First-principles data

* homogeneous gas reaction in which HfH3Cl and BH3 swap ligands to yield HfH4 and BH2Cl: r²SCAN-D4//ωB97X-D3(BJ) (remark: not checked against measurements) 298 K reaction enthalpy 126.8 kJ/mol
* near-interface V_Si in the pseudomorphic Si/Si0.75Ge0.25(001) heterostructure, 7.4 Å into the Si from interface 1, Si coordination 4: hybrid DFT (HSE06) (remark: one site in one model; this method missed its lab check) U_eff = E(q+1) + E(q−1) − 2E(q) at q = +1 0.08 eV, U_eff = E(q+1) + E(q−1) − 2E(q) at q = 0 0.58 eV, U_eff = E(q+1) + E(q−1) − 2E(q) at q = -1 0.24 eV
* amorphous indium-gallium oxide (1:5 In:Ga), O atom (bonded to 3 Ga; 2.99 Å from the defect) (the higher in coupling of 2 such) at an O vacancy holding one H (charge +1; as H on metal; the missing O was bonded to 1 In and 2 Ga; nearest metals Ga at 2.0 Å, In at 2.1 Å, Ga at 3.0 Å, Ga at 3.1 Å and Ga at 3.6 Å): DFT (r2SCAN) (remark: such values missed their lab check; a learned potential made the glass) ¹⁷O quadrupole coupling constant (C_Q) 6.17 MHz, quadrupole asymmetry parameter η 0.50
* yttrium (P6_3/mmc, No. 194), cleavage along the (01-12) plane, cut across the 1.42 Å interlayer gap: DFT (r2SCAN) (remark: not checked against measurements; a lower, probably false magnetic state was set aside) relaxed W_sep (1×1 cell, total for the two surfaces) 2.16 J/m^2, rigid decohesion energy (sum over both surfaces, no relaxation) 2.28 J/m^2, maximum traction under rigid separation 8.89 GPa, opening displacement at peak traction 1.00 angstrom, rigid decohesion energy per bond crossing the cleavage plane 0.45 eV
* gaseous Mo(NH2)3Cl: r²SCAN-D4//ωB97X-D3(BJ) singlet–triplet energy difference (singlet minus triplet) 30.3 kJ/mol
* 4H-silicon carbide, arsenic in an interstitial position, 4H phase, defects with charge +5, ignoring phonon scattering by free carriers, mean over crystal directions: r²SCAN + T-matrix and Boltzmann transport (remark: this method missed its lab check on dopants that give free carriers; the defect's scattering is probably a little low) defect density threshold for 10% suppression of κ_ph at room temperature 3.1e+18 cm⁻³, defect density threshold for 50% suppression of κ_ph at room temperature 4.9e+19 cm⁻³
* reaction CH3* → CH2* + H* on Si-terminated CoSi2(111) precovered with 5.4 CH3 per nm², slab cell with a surface area of 1.12 nm²: harmonic transition-state theory on optB88-vdW//rev-vdW-DF2 (remark: the same calculation in rev-vdW-DF2 missed its lab check on clean surfaces' barriers; the surface itself rearranges; the layer rearranges into a lower form than its reference; counts from the reactant's rearranged layer) log₁₀ of the forward rate constant k_f (s⁻¹) at 200 °C 2.5, log₁₀ of the forward rate constant k_f (s⁻¹) at 300 °C 4.3, log₁₀ of the forward rate constant k_f (s⁻¹) at 400 °C 5.6
* MgZnO2 (Pmc21) with 6.25% of the Zn sites occupied by Mo (1.3×10²¹ cm⁻³), ordered alloy, periodic array of neutral dopants, at the undoped r2SCAN lattice, site symmetry 1, no spin-orbit coupling: HSE06 on r²SCAN geometries (remark: not checked against measurements; another form is close in energy, and other methods may prefer it) calculated mean energy of the lowest majority-channel dopant-induced gap band relative to the valence-band maximum 2.22 eV, calculated E_IB,bottom − E_V for the lowest majority-spin impurity band in the gap 2.13 eV, calculated upper edge of the lowest majority-spin in-gap impurity band above the VBM 2.31 eV, lowest in-gap impurity-band filling (majority spin) 100 %, localisation on the Mo atom of the lowest majority-spin in-gap impurity band 80 %, share of the lowest majority-spin impurity band in the gap residing on Mo's neighboring atoms 15 %
* amorphous In-Zn oxide (In:Zn = 1:5), O atom (bonded to 1 In and 3 Zn at 1.88 to 2.15 Å), defect-free, quenched sample 6: r²SCAN with semicore states (remark: such values missed their lab check; a learned potential made the glass) ¹⁷O quadrupole coupling constant (C_Q) 2.25 MHz
* gas-phase reaction PtClF(CO)2 + HF → PtF2(CO)2 + HCl: ωB97M-V//ωB97X-D3(BJ) (remark: this method missed its lab check on activation energies) enthalpic barrier at 298 K from infinitely separated reactants along the singlet reaction path 80.1 kJ/mol
* zinc-blende GaP (F-43m), Nb on Ga's site, charge +1, spin 1/2, about D2d symmetry, nucleus: Nb with 4 P at 2.42 Å, part of the defect and with the most spin: r²SCAN on HSE06 geometries (remark: transition-metal guests' couplings missed their lab check; much of the isotropic part may be the PAW potential's error; the PAW potential put a test molecule's isotropic part far off; the orbital term is left out, and may be large; in a test radical the isotropic part was over 25% off the all-electron value) isotropic hyperfine parameter a(⁹³Nb) -69.5 MHz
* a free-standing (001) film of 10 cation layers cut from rutile (P42/mnm) TiO2, 2×2 cell, with 8 HF taken up on each face per 84 Å² cell: one-shot HSE06 on r²SCAN+rVV10 orbitals and geometries (remark: this method missed its lab check; sensitive to the arrangement of H; the k-mesh can miss a band edge) IE from the bulk valence band edge (higher-E_vac face) 8.36 eV, bulk-referenced ionization potential on the side with the lower vacuum level 8.34 eV
* Mo3Al (Pm-3n), Pt migration by the vacancy mechanism, on Mo's site, paired with a vacancy of Mo: optB86b-vdW on r²SCAN geometries (remark: not checked against measurements; an upper bound; activation energies built on it missed their lab check) energy barrier for migration parallel to [010] 3.32 eV, upper bound on the barrier to 3D long-range migration, E_m 3.65 eV, highest saddle-point energy for solute jumps, relative to the most stable solute–vacancy pair 2.62 eV
* the reaction Ta(CH3O)(NH2)* + H* → Ta(NH2)* + CH3OH* on N-terminated ε-TaN(10-11): harmonic transition-state theory on rev-vdW-DF2 (remark: this method missed its lab check on barriers; the saddle is only one stage's, and another may be higher; DFT didn't follow the whole path) base-10 logarithm of the per-site forward rate constant in s⁻¹ at 200 °C and unit coverages -19.5, base-10 logarithm of the per-site forward rate constant in s⁻¹ at 300 °C and unit coverages -13.8, base-10 logarithm of the per-site forward rate constant in s⁻¹ at 400 °C and unit coverages -9.8, log10 of the reverse rate coefficient in s⁻¹ per surface site at 300 °C, for unit coverages of the reacting species 4.9
* Ga_As point defect near the interface of a coherent Al0.25Ga0.75As epilayer on GaAs(001), 0.9 Å into the GaAs from interface 1, site bonded to 4 Ga: HISS (remark: one site in one model; shallow levels aren't counted) equilibrium charge state with E_F = E_VBM of GaAs 1 e, stable defect charge state at E_F = E_C of GaAs -2 e
* aqueous [Ti(NH3)(OH)4(H2O)], distorted octahedral, singlet: ωB97M-V/SMD//B3LYP-D4 with no outer waters energy of the highest occupied molecular orbital -10.539 eV, LUMO eigenvalue (state may have diffuse character) 0.623 eV, Gibbs energy of solvation in a continuum solvent -172.5 kJ/mol, magnitude of the dipole moment 13.33 D
* alpha-cristobalite SiO2 (101) surface carrying 4.9 × 10¹⁴ single silanols/cm², band of the bend of OH bonded to Si (mixed with the Si-O stretch of OH bonded to Si; motion of the slab's own bonds; the lower in wavenumber of 2 such; one mode per cell), 1.6 nm² per periodic cell: HSE06-D3(BJ) (remark: not checked against measurements) IR intensity per cell with the field normal to the surface 780 km/mol
* amorphous 3:1:1 indium-gallium-zinc oxide, O atom (bonded to 2 In and 2 Zn; 3.86 Å from the defect) at interstitial H (charge -1; as H on metal; nearest metals Zn at 1.9 Å, In at 1.9 Å, In at 2.1 Å, In at 3.1 Å and In at 3.2 Å): DFT (r2SCAN) (remark: not checked against measurements; a learned potential made the glass; usually not the lowest form at this charge; includes a lasting rearrangement of the glass; without the cell's charged background, about 0.2 eV higher per unit of positive charge; with the core hole its sign may differ) initial-state O 1s core-level binding energy shift relative to the O average in the defect-free film -0.32 eV, change in the atom's initial-state O 1s binding energy on introducing the defect -0.03 eV
* gaseous MgCp2(OH2)⁻, doublet, rearranged, anion of: aquabis(cyclopentadienyl)magnesium: ωB97X-D3(BJ) (remark: more diffuse functions might bind the anion more) ZPE correction 5.176 eV
* Ir (Fm-3m), adsorbed atomic N on the (111) surface, unreconstructed, with the B step (close-packed, with a triangular microfacet), on the vicinal (332) surface with terraces 12.5 Å wide, one N per 8.1 Å of step, with N at the step, bonded to 1 Ir of the terrace, 1 Ir of the step's edge and 2 Ir of the step's foot: DFT (PBEsol) vertical distance above the unrelaxed step edge -0.94 angstrom, lateral position relative to the bulk-terminated step edge (lower-terrace side positive) 1.65 angstrom, minimum N-Ir distance 1.99 angstrom
* the gas-phase dissociative ionization e⁻ + CoCp(CO)(NMe3) → CoCp(NMe3)⁺ + CO + 2 e⁻: B2GP-PLYP-D3(BJ)//ωB97X-D3(BJ) (remark: not checked against measurements; a ground state's spin is unsure; spin-contaminated) minimum energy thermochemically required for the reaction at 0 K 6.46 eV
* I-adsorbed Si(100) (θ = 10.2 I/nm², clean starting surface: p(2×2), buckled dimers), 1.18 nm² slab cell: HSE06//r²SCAN+rVV10 (remark: a rebuilt layer, which a real surface needn't reach; r2SCAN+rVV10 missed its lab check on level shifts) shift of the vacuum level from the unmodified surface, relative to the potential deep in the slab 0.26 eV
* reaction Co(acac)2* → Co(acac)* + acac* on Co/Si-terminated CoSi(100) precovered with 3.8 I per nm², 1.56 nm² cell, acac: acetylacetonate: rev-vdW-DF2 (remark: this method missed its lab check on clean surfaces' barriers; the surface itself rearranges; the search may have missed a lower arrangement of the layer; a lower path may have been missed; only an estimate, as no saddle converged) TS energy vs. gas-phase reactant -1.58 eV
* amorphous indium-zinc oxide (1:3 In:Zn), Zn atom (bonded to 4 O at 1.89 to 2.10 Å), undefected host, quenched structure no. 6: r²SCAN with semicore states (remark: such values missed their lab check; a learned potential made the glass) ⁶⁷Zn NMR quadrupolar coupling parameter C_Q -28.1 MHz